{"formula": "chalcopyrite GaAgSe2", "sg": "I-42d", "case": "temperature: 600, bands: hse06, carriers: holes, doping: 19", "xc": "AMSET without the carriers' screening of phonons (r²SCAN's bands fitted to HSE06's, without spin-orbit coupling)", "Seebeck coefficient calculated with AMSET at 600 K and a hole concentration of 10¹⁹ cm⁻³ [uV/K]": 426, "peak thermoelectric power factor (PF) for holes calculated with AMSET at 600 K [μW/(cm K²)]": 12.3, "p-type PF_max (AMSET, best axis, 600 K) [μW/(cm K²)]": 13.0, "AMSET p-type PF_best/PF_worst at 600 K and the optimal doping for the best axis": 1.2, "ZT_max (p-type, T = 600 K, κ_ph assumed)": 0.47}
{"formula": "MgTe3O8", "sg": "C2/c", "xc": "HSE06", "net magnetization [μ_B/atom]": 0.00}
{"formula": "SnPb4S5", "sg": "I4/mmm", "xc": "HSE06", "volume [Å3/atom]": 26.1}
{"formula": "Gd2Cl3", "sg": "C2/m", "case": "temperature: 300", "xc": "HSE06", "relative contribution of four-phonon processes to the scattering of heat-carrying modes at room temperature, from the Boltzmann transport equation with HSE06 [%]": 8.5, "thermal-conductivity-weighted median phonon mean free path at room temperature from HSE06 BTE calculations [nm]": 22.7}
{"formula": "GdLa2Si2", "sg": "P4/mbm", "xc": "r2SCAN", "net magnetization [μ_B/atom]": 0.00}
{"formula": "ScNb2O6", "sg": "P42/mnm", "xc": "r²SCAN0", "calculated E_g^dir [eV]": 2.26, "density ρ [g/cm³]": 5.16, "E_compound − E_competing phases [meV/atom]": 45}
{"formula": "Pt3Nd7", "sg": "P63mc", "xc": "r2SCAN", "volume [Å3/atom]": 29.0}
{"formula": "K3Au7", "sg": "Cmmm", "xc": "r2SCAN", "heat of formation [eV atom⁻¹]": -0.31}
{"formula": "W2AlB2", "sg": "Cmmm", "case": "(111) surface", "xc": "r2SCAN", "vacuum work function [eV]": 4.65}
{"formula": "γ-Ca2SiO4", "sg": "Pnma", "xc": "r²SCAN, of the electrons alone, at long wavelengths", "birefringence": 0.018, "RI": 1.680, "experiment": "size of the birefringence = 0.012 (γ), refractive index = 1.645 (γ (shannonite), at 589 nm, middle principal value)"}
{"formula": "Zn4MoTi5", "sg": "P4/mmm", "xc": "r2SCAN", "maximum atomic magnetic moment μ_max [Bohr magnetons]": 0.67, "volume magnetization μ_0M [T]": 0.00, "unsigned degree of spin polarisation at E_F [%]": 0.00, "energy gain of the FM state over the most stable alternative spin configuration [meV per magnetic atom]": -14}
{"formula": "Zn2GeS4", "sg": "I-4", "case": "wavelength: 580, thickness: 500, diameter: 5, bias: 0, gap: HSE06, bands: semilocal", "xc": "AMSET (on r²SCAN's bands)", "photodiode electron mobility μ_n [cm²/Vs]": 160.5, "photodiode hole mobility μ_h [cm²/Vs]": 24.2}
{"formula": "CuY5Te4", "sg": "I4/m", "xc": "r²SCAN+rVV10", "phonon mean free path at 50% cumulative lattice thermal conductivity at room temperature (BTE, r2SCAN) [nm]": 28.1, "relative weight of four-phonon processes in the scattering of heat-conducting phonons at room temperature (r2SCAN Boltzmann transport) [%]": 13.0}
{"formula": "GaNi5Fe2", "sg": "Fmmm", "xc": "r2SCAN", "density ρ [g/cm³]": 8.82, "E_compound − E_competing phases [meV/atom]": 30, "E_coh [eV atom⁻¹]": 4.60, "N(E_F) [per eV per atom]": 0.61}
{"formula": "Cu3K2Ge4SiO14", "sg": "P-1", "xc": "r²SCAN+U", "volume [Å3/atom]": 13.2}
{"formula": "Na2Al2P2O12S", "sg": "Cc", "case": "element: P", "xc": "the Bethe-Salpeter equation for an X-ray absorption spectrum (on r²SCAN's bands)", "remark": "at one of P's 2 sites", "BSE absorption cross-section at the first P K-edge peak [Mb]": 1.28}